Simulation summary

formula	space group	method	remark	highest optical phonon frequency at Γ [cm^-1]
TlHF2	R-3m	PBEsol	without LO-TO splitting	1448
MgCu5	Cmmm	MACE-MPA-0 (machine-learned potential)	without LO-TO splitting	290